First-principles data

Re2V3Ge (space group P63/mmc)
functional: r²SCAN, from the Fermi surface
average unscreened plasma frequency: 2.82 eV

V2NbC2 (space group R-3m)
functional: r2SCAN
volumetric mass density: 6.53 g/cm³
energy relative to the most stable decomposition products: 64 meV per atom
cohesive energy per atom: 6.77 eV atom⁻¹
DOS at E_F: 0.49 per eV per atom